First-principles data

According to r2SCAN-L, ScSb3Se6 [R-3m] (remark: doubtful: it includes the strain energy of another functional's geometry) has an energy relative to the R3m order with 17% unlike pairs of 3.052 meV/atom.